a regular Si-O bond near the interface of amorphous HfO2 on amorphous SiO2, 1.3 Å into the amorphous SiO2 from interface 1, total charge 0, reaction: among the atoms of Si-O + HCl, a step that breaks Cl-H and forms O-H and Si-Cl by RPBE (remark: one path at one site in one model; not checked against measurements) -> reaction energy (final less initial state) 2.36 eV
Si3≡C• hollow-site adatom near the SiO2/4H-SiC interface, polar faces, model 3, 0.5 Å into the amorphous SiO2 from interface 1, the Si face, (0001), of 4H-SiC against SiO2, total charge 0, reaction: C• + H2 → C-H + H by r2SCAN+rVV10 (remark: one path at one site in one model; the reactants have a lower arrangement; the products have a lower arrangement; the same calculation in HSE06 missed its lab check) -> reaction energy (final less initial state) -0.31 eV